SrMgZn (P4/nmm), (101) surface, 7.9 Å film / MACE-MPA-0 (machine-learned potential) / surface energy: 0.6 J/m²
SrY4In5 (P4/mmm), (110) surface, 10.6 Å film / HSE12s (remark: doubtful: it includes the strain energy of another functional's geometry) / surface energy: 0.8 J/m²
intermetallic Mg2Au3Ag3 (#71), gold-site nickel (14-fold site), on 1 of 12 sublattice sites / HSE06 / density of states within about 0.4 eV of the Fermi level: 0.248 states/eV per atom
intermetallic Mg3Pd2AuGa3 (#189) / HSE06 (remark: doubtful) / density of states within about 0.4 eV of the Fermi level: 0.253 states/eV per atom
intermetallic RhPt2Zn3 (#123), (101) surface, 11.4 Å thin film / r²SCAN+SOC / work function: 4.6 eV
AsIn7P6 (#44), indium-site silicon (site 3 of 4), on 1 of 14 sublattice sites / AM05 (remark: doubtful: it includes the strain energy of another functional's geometry) / substitution energy: 0.9 eV
BaAuSn (Imm2), (100) surface, 7.4 Å film / HSE06 (remark: doubtful: this k-mesh is coarse for a metal) / work function: 3.0 eV
Pt7Ag5 (P2/m), neutral Pt vacancy (next to 7 Ag and 5 Pt), 24-atom cell, Pt-rich / r2SCAN / formation energy: 0.9 eV